First-principles data

DFT-r2SCAN predicts that MgO (magnesia) (#225) (+1% uniaxial strain along [111]) has an a-axis lattice constant of 4.205 angstrom, a crystallographic density D$_{x}$ of 3.601 g cm⁻³, a nearest-neighbor distance averaged over all atoms of 2.103 angstrom, a d$_{min}$(Mg–first shell) of 2.103 angstrom, a first-shell Mg bond distance (max.) of 2.103 angstrom and a ⟨ε$_{⊥}$⟩ of -0.138 %. In the lab, unstrained MgO (periclase, Fm-3m) shows a density of 3.6 g/cm³ (298 K). In the lab, unstrained MgO (rock-salt, Fm-3m) shows a = 4.21 Å (298 K).
DFT-r2SCAN gives delafossite silver aluminum oxide (#166) (+1.6% biaxial strain in the (0001) plane) an a-axis lattice constant of 2.925 angstrom, a c lattice constant of 18.30 angstrom, a crystallographic density D$_{x}$ of 6.128 g cm⁻³, a nearest-neighbor distance averaged over all atoms of 1.978 angstrom, a d$_{min}$(O–first shell) of 1.934 angstrom and a first-shell O bond distance (max.) of 2.108 angstrom. Experiment gives unstrained AgAlO2 (R-3m) a = 2.89, c = 18.27 Å.
DFT-PBEsol predicts that HfAgZn2 (Immm) has an a-axis lattice constant of 4.486 angstrom, a lattice parameter b of 4.487 angstrom, a c lattice constant of 6.360 angstrom, a crystallographic density D$_{x}$ of 10.82 g cm⁻³, a nearest-neighbor distance averaged over all atoms of 2.749 angstrom and a mean Ag–neighbor distance (8 nearest neighbors) of 2.750 angstrom.
DFT-r2SCAN gives Au$_{4}$AgSn$_{3}$ (#25) an a-axis lattice constant of 4.318 angstrom, a lattice parameter b of 5.656 angstrom, a c lattice constant of 7.277 angstrom, a crystallographic density D$_{x}$ of 11.70 g cm⁻³, a nearest-neighbor distance averaged over all atoms of 2.812 angstrom and a d$_{min}$(Ag–first shell) of 2.828 angstrom.
DFT-r2SCAN predicts that Ge$_{2}$Si$_{3}$ (#160) has an a-axis lattice constant of 3.907 angstrom, a c lattice constant of 47.83 angstrom, a crystallographic density D$_{x}$ of 3.617 g cm⁻³ and a nearest-neighbor distance averaged over all atoms of 2.382 angstrom.
DFT-r2SCAN gives CaZnAl (#12) an a-axis lattice constant of 10.56 angstrom, a lattice parameter b of 4.491 angstrom, a c lattice constant of 7.321 angstrom, a crystallographic density D$_{x}$ of 3.409 g cm⁻³, a nearest-neighbor distance averaged over all atoms of 2.778 angstrom and a β angle of the conventional unit cell of 132.0 °.
DFT-PBEsol predicts that CsInTe$_{2}$ (#5) (remark: doubtful) has an a-axis lattice constant of 13.75 angstrom.
DFT-r2SCAN gives Cs2ScAlTe4 (C2) (+2% biaxial strain in the (001) plane) an a-axis lattice constant of 8.624 angstrom, a lattice parameter b of 13.89 angstrom, a c lattice constant of 6.602 angstrom, a crystallographic density D$_{x}$ of 3.885 g cm⁻³, a nearest-neighbor distance averaged over all atoms of 3.005 angstrom and a d$_{min}$(Te–first shell) of 2.640 angstrom.
DFT-r2SCAN predicts that CoAlGe (#129) has an a-axis lattice constant of 3.923 angstrom, a c lattice constant of 5.482 angstrom, a crystallographic density D$_{x}$ of 6.241 g cm⁻³, a nearest-neighbor distance averaged over all atoms of 2.450 angstrom, a d$_{min}$(Al–first shell) of 2.467 angstrom and a first-shell Al bond distance (max.) of 2.949 angstrom.
DFT-r2SCAN gives SiSn (P-6m2) (at 3 GPa) an a-axis lattice constant of 4.171 angstrom, a c lattice constant of 6.898 angstrom, a crystallographic density D$_{x}$ of 4.691 g cm⁻³, a nearest-neighbor distance averaged over all atoms of 2.453 angstrom, a d$_{min}$(Sn–first shell) of 2.565 angstrom and a first-shell Sn bond distance (max.) of 2.792 angstrom.
DFT-r2SCAN predicts that Ni$_{2}$PdS$_{4}$ (#65) (at 12 GPa) has an a-axis lattice constant of 6.390 angstrom, a lattice parameter b of 9.210 angstrom, a c lattice constant of 3.340 angstrom, a crystallographic density D$_{x}$ of 5.947 g cm⁻³, a nearest-neighbor distance averaged over all atoms of 2.311 angstrom and a d$_{min}$(S–first shell) of 2.303 angstrom.
DFT-r2SCAN gives CsCaH$_{2}$F (#123) an a-axis lattice constant of 4.587 angstrom, a c lattice constant of 4.519 angstrom, a crystallographic density D$_{x}$ of 3.388 g cm⁻³ and a nearest-neighbor distance averaged over all atoms of 2.465 angstrom.